Simulation summary

r2SCAN gives amorphous Fe62B28Si10 (remark: a learned potential made the glass) a harmonic heat capacity (100 K) of 0.229 J/(g K), a harmonic heat capacity (150 K) of 0.345 J/(g K), a harmonic heat capacity (200 K) of 0.421 J/(g K), a harmonic heat capacity (250 K) of 0.472 J/(g K), a harmonic heat capacity (300 K) of 0.507 J/(g K) and a harmonic heat capacity (400 K) of 0.548 J/(g K).